With r2SCAN+rVV10, we obtain for C16H14N8S2 [P21/c, #14] a calculated direct band gap of 3.68 eV.
With HSE, we obtain for scheelite-type sodium periodate a calculated direct band gap of 3.94 eV, a bandgap calculated with spin–orbit coupling (SOC) of 3.92 eV and a calculated smallest same-k valence-to-conduction gap with SOC of 3.94 eV.
Calculations on PaCrSiO6 [P-31c, #163] with r2SCAN+U yield a calculated direct band gap of 2.66 eV and a bandgap calculated with spin–orbit coupling (SOC) of 2.49 eV.
Calculations on Pr2Br5 [P21/m, #11] with HSE (remark: 4f levels left out) yield a calculated direct band gap of 1.07 eV.
With r²SCAN, we obtain for KSrNpO4 [I4mm] a calculated direct band gap of 1.10 eV and a bandgap calculated with spin–orbit coupling (SOC) of 0.46 eV.
Calculations on TaPuLa2N5 [Cmc21, #36] with HSE yield a calculated direct band gap of 1.73 eV.
Calculations on ReK2I4Cl2 [C2/m, #12] with HSE yield a calculated direct band gap of 2.29 eV.
With HSE, we obtain for SmB7O16H8 [P-1, #2] (remark: 4f levels left out) a calculated direct band gap of 7.82 eV.